Simulation summary

Hf₂PdNi₃Al₂ (P4̄m2, tetragonal) by HISS+SOC -> atomic volume 14 Å³/atom
TiAl5 (Amm2) by SCAN -> atomic volume 16 Å³/atom
CsRb₂AgF₄ (Imm2, orthorhombic) by DFT-LDA -> atomic volume 20 Å³/atom
InBiSe₂ (R3m, rhombohedral) by DFT (PBEsol) -> atomic volume 28 Å³/atom
MgZnS₂ (P4̄m2, tetragonal) by OFR2 -> atomic volume 21 Å³/atom
Ru₄Zn₂GaGe (P4/mmm, tetragonal) by r2SCAN meta-GGA -> atomic volume 13 Å³/atom
wurtzite SiGe (P63mc), at 1 GPa by PET-MAD-S 1.6 (machine-learned potential) -> atomic volume 21 Å³/atom
Hf₂ZrTi₃N₆ (C2/m, monoclinic) by DFT (PBEsol) (remark: doubtful: it relaxed to a cell whose proportions differ from the given one's by over 8%) -> atomic volume 10 Å³/atom
Ga2Al3N3P2 (R3m) by MS-B86bl -> atomic volume 14 Å³/atom
Co2Ni2GeSi (P4mm) by MACE-MPA-0 (machine-learned potential) -> atomic volume 12 Å³/atom
Pb2CdI6 (P-31m), -2.25% biaxial strain in the (0001) plane by HSE06+D3 -> atomic volume 41 Å³/atom
Ti3RuAl2N2 (P3m1) by DFT (PBEsol) -> atomic volume 13 Å³/atom
HfSe (P-6m2) by BEEF-vdW -> atomic volume 20 Å³/atom
SrInClBr₂ (P2₁/m, monoclinic), +2.4% biaxial strain in the (001) plane by DFT (PBEsol) -> atomic volume 33 Å³/atom
C11b Cr₂Al (I4/mmm, tetragonal), -1% uniaxial strain along [100] by DFT (PBEsol) -> atomic volume 12 Å³/atom
Hf₂TiMnAl₃ (P6mm, hexagonal), +1% uniaxial strain along [11-20] by r²SCAN+rVV10 (remark: doubtful) -> atomic volume 17 Å³/atom